crystal  space group  system  method  remark  result
Si  Fd-3m  B on Si's site at the perfect screw dislocation, Burgers vector 1/2⟨110⟩, line along ⟨110⟩, core structure: glide set, reconstructed with a double period, one defect per 15.4 Å of line  r2SCAN  this method missed its lab check  segregation energy to the dislocation with EF at VBM + 0.21 eV, sign chosen so that positive means attraction 0.07 eV; segregation energy to the dislocation with EF at VBM + 0.57 eV, sign chosen so that positive means attraction 0.07 eV
hexagonal SiC  No. 186  N_C at the C core of the basal-plane 30° Shockley partial dislocation, 4H polytype, Burgers vector 1/3⟨1-100⟩, line along ⟨11-20⟩, glide plane (0001), core structure: glide set, with its core atoms paired along the line, one defect per 12.3 Å of line  HSE06 on r2SCAN geometries  the same calculation in r2SCAN missed its lab check in Si  segregation energy to the dislocation with EF at VBM + 0.46 eV, sign chosen so that positive means attraction 0.43 eV; segregation energy to the dislocation with EF at VBM + 2.39 eV, sign chosen so that positive means attraction 2.80 eV
Rh  Fm-3m  Sc on Rh's site at the 1/2⟨110⟩ edge dislocation, Burgers vector 1/2⟨110⟩, line along ⟨112⟩, glide plane (111), one defect per 9.3 Å of line  PBEsol  the same calculation in r2SCAN missed its lab check in other metals  Eb to the dislocation, positive if attractive 0.67 eV
GaAs  F-43m  Be on Ga's site at the Ga core of the 30° Shockley partial, Burgers vector 1/6⟨112⟩, line along ⟨110⟩, glide plane (111), core structure: glide set, with its core atoms paired along the line, one defect per 16.0 Å of line  r2SCAN  this method missed its lab check in Si; includes the potential of a charged line, which depends on the cell  segregation energy to the dislocation with EF at VBM + 0.18 eV, sign chosen so that positive means attraction 0.74 eV; segregation energy to the dislocation with EF at VBM + 0.88 eV, sign chosen so that positive means attraction -0.10 eV
cubic Mo  No. 229  Sn solute substituting for Mo at the edge dislocation with Burgers vector 1/2⟨111⟩, b = 1/2⟨111⟩, line direction ⟨112⟩, slip plane (110), defect spacing of 7.7 Å along the line  RPBE on PBEsol geometries  the same calculation in r2SCAN missed its lab check in other metals  Eb to the dislocation, positive if attractive 1.12 eV
Ge  Fd-3m  Ni on Ge's site at the 90° Shockley partial, Burgers vector 1/6⟨112⟩, line along ⟨110⟩, glide plane (111), core structure: glide set, with the double-period reconstruction, one defect per 16.1 Å of line  dielectric-dependent r2SCAN hybrid on r2SCAN geometries  the same calculation in r2SCAN missed its lab check in Si; an electronic state is unsure  Eb to the dislocation (Eb > 0 attractive), EF at midgap, q_core = -2, q_bulk = -1 0.90 eV
hexagonal gallium nitride (GaN)  No. 186  substitutional Ni on the Ga site at a pure-screw threading dislocation (b = c), Burgers vector b = [0001], ξ ∥ [0001], most stable core structure found, defect spacing of 10.4 Å along the dislocation line  r2SCAN  this method missed its lab check in Si  binding energy to the dislocation in charge state 0 (positive = attractive) 2.51 eV; binding energy to the dislocation in charge state -1 (positive = attractive) 2.01 eV
cubic Cu  No. 225  Si solute substituting for Cu at the edge dislocation with Burgers vector 1/2⟨110⟩, b = 1/2⟨110⟩, line direction ⟨112⟩, slip plane (111), defect spacing of 8.7 Å along the line  PBEsol  the same calculation in r2SCAN missed its lab check  Eb to the dislocation, positive if attractive 0.13 eV